Computed values

Within HSE06, Ga4AsP2Sb (I-4) is found to have an energy of mixing ΔE_mix (reference states: Ga4P3Sb and Ga4As3Sb, both in space group I-42m) of -2.666 meV atom⁻¹ and an orientationally averaged effective hole mass (harmonic average) of 0.172 m_0.